Computed values

trigonal Ge₃Br₂I₄ (P-3m1, no. 164)
functional: rev-vdW-DF2
harmonic mean of the directional hole effective masses: 1.412 m₀

monoclinic Mg₅Zn₂O₇ (C2/m, no. 12), +1.5% uniaxial strain along [010]
functional: GGA-PBEsol
harmonic mean of the directional hole effective masses: 2.147 m₀
strain energy: 1.355 meV atom⁻¹
uniaxial stress (+ tensile, − compressive): 2.985 GPa

cubic Cs₂CuBiF₆ (Fm-3m, no. 225)
functional: r²SCAN
harmonic mean of the directional hole effective masses: 1.359 m₀

Cu2CaSiTe4 (I-42m)
functional: GGA-PBE
harmonic mean of the directional hole effective masses: 0.484 m₀

NaCl-type rubidium bromide, +1.5% biaxial strain in the (110) plane
functional: GGA-PBEsol
harmonic mean of the directional hole effective masses: 1.417 m₀
strain energy: 0.517 meV atom⁻¹
avg. in-plane stress (+ = tension): 0.355 GPa

hexagonal ordered In₀.₅Al₀.₅N (P-6m2, no. 187)
functional: GGA-PBE
harmonic mean of the directional hole effective masses: 0.607 m₀

orthorhombic BWO (Aea2, no. 41), -1.6% uniaxial strain along [001]
functional: GGA-PBEsol
harmonic mean of the directional hole effective masses: 6.151 m₀
strain energy: 1.785 meV atom⁻¹
uniaxial stress (+ tensile, − compressive): -2.434 GPa

rhombohedral Al₃Ga₄As₇ (R3m, no. 160)
functional: LDA
harmonic mean of the directional hole effective masses: 0.131 m₀

tetragonal LaAgTa₂O₇ (I-4m2, no. 119)
functional: r2SCAN+D3(BJ)
harmonic mean of the directional hole effective masses: 2.354 m₀

orthorhombic MgMnSeTe (Pmm2, no. 25)
functional: r²SCAN
harmonic mean of the directional hole effective masses: 0.884 m₀
maximum atom-resolved spin moment: 4.352 Bohr magnetons

InTaN2O (C2/m), at 6 GPa
functional: GGA-PBEsol
harmonic mean of the directional hole effective masses: 0.367 m₀

Ba2TiSnO6 (P4/mmm)
functional: r²SCAN
remark: doubtful
harmonic mean of the directional hole effective masses: 1.450 m₀

ZnIn2SiO6 (I4/m)
functional: r2SCAN+D3(BJ)
remark: doubtful
harmonic mean of the directional hole effective masses: 1.365 m₀

hexagonal boron nitride (P6₃/mmc, no. 194), +1.2% biaxial strain in the (0001) plane
functional: rVV10
remark: doubtful
harmonic mean of the directional hole effective masses: 1.185 m₀

orthorhombic ordered Tl₃Si₀.₅Ge₀.₅F₇ (Cmmm, no. 65)
functional: LAK
remark: doubtful
harmonic mean of the directional hole effective masses: 1.240 m₀

monoclinic HfNbNO₃ (P2₁, no. 4)
functional: SCAN
remark: doubtful
harmonic mean of the directional hole effective masses: 1.637 m₀